formula & space group & case & method & result & experiment \\
\hline
HfZr$_3$TiN$_5$ & R3m, No. 160 & Pb$_{\mathrm{Hf}}$, substitution level 1/4 & r2SCAN+SOC & density of electronic states g(E) within roughly 0.4 eV on either side of the Fermi level 0.315 states/eV per atom & - \\
WMoS4 & - & sheet, under +1% of biaxial strain in its plane & PBE & EA 4.16 eV & - \\
TiO$_2$ & Pnma, No. 62 & (001) face, 18.0 Å thin film & PBE & computed lowest direct band-gap energy E$_{dir}$ 2.810 eV & bulk TiO2 (anatase, I41/amd): smallest direct gap 3.5 eV \\
RuNiSi$_4$ & P4/mmm, No. 123 & (101) face, 9.5 Å thin film & PBEsol & vacuum work function 5.05 eV & - \\